First-principles data

Within r2SCAN meta-GGA, ZrTaGe2Sb2 (#99) is found to have an interband ε2 (3 eV) of 23 and an interband ε2 (5 eV) of 19.
Within r²SCAN+rVV10, Sn2Sb (#139) is found to have a nearest neighbours (Sn–Sb) of 3.19 Å.
Within r²SCAN+U, Sr2TiF7 (#14) is found to have a mean Bader basin volume (Sr) of 15.7 Å³, a mean Bader basin volume (Ti) of 8.3 Å³ and a mean Bader basin volume (F) of 13.5 Å³.
Within r²SCAN+rVV10, Ba2Al2Sb3 (#12) is found to have a states at the Fermi level per eV per atom of its element (Ba 5d) of 0.18, a states at the Fermi level per eV per atom of its element (Al 3p) of 0.12, a states at the Fermi level per eV per atom of its element (Sb 5s) of 0.021 and a states at the Fermi level per eV per atom of its element (Sb 5p) of 0.15.
AgGa4Te7 (#31) was studied in r²SCAN+rVV10, where its energy of formation equals -0.24 eV per atom.
TiV2W5 (#139) was studied in r2SCAN meta-GGA, where its absorption of a small sphere in water (400 to 700 nm) equals 12 μm²/μm³ and its absorption of a small sphere in water (700 to 1350 nm) equals 4.7 μm²/μm³.
Ag2NiCl4 (Cmmm) was studied in r²SCAN+U, where its computed least direct gap equals 1.82 eV.
Y2InAl (Amm2) was studied in r2SCAN meta-GGA, where its interband ε2 (0.5 eV) equals 34, its interband ε2 (0.75 eV) equals 29, its interband ε2 (1 eV) equals 20, its interband ε2 (1.25 eV) equals 22, its interband ε2 (1.5 eV) equals 18 and its interband ε2 (2 eV) equals 12.
Within r²SCAN+rVV10, C14H16FeN2O6 (#14) is found to have a shear modulus of 8.9 GPa, a Young's modulus of 23.6 GPa, a Poisson ratio of 0.33, a density of 1.74 g/cm³, a hydrostatic bulk modulus of 18.8 GPa and a universal anisotropy index of 1.6.
TaNi2Te2Se (#11) was studied in r²SCAN+rVV10, where its reflectance (450 nm) equals 43 %, its reflectance (550 nm) equals 40 %, its reflectance (633 nm) equals 40 % and its reflectance (650 nm) equals 40 %.
Within r²SCAN+rVV10 shifted to the HSE06 gap, Rb3Ce2NpS6 (#12) is found to have a refractive index at long wavelengths of 2.13, an electronic permittivity of 4.55, a refractive index at 589 nm of 2.29, a birefringence at long wavelengths of 0.182, a birefringence at 589 nm of 0.295 and an onset of direct absorption at 1 per μm of 2.30 eV.
Within r²SCAN+U shifted to the HSE06 gap, WOF3 (#19) is found to have a refractive index at 589 nm (along a) of 2.06, a refractive index at 589 nm (along b) of 2.54 and a refractive index at 589 nm (along c) of 2.15.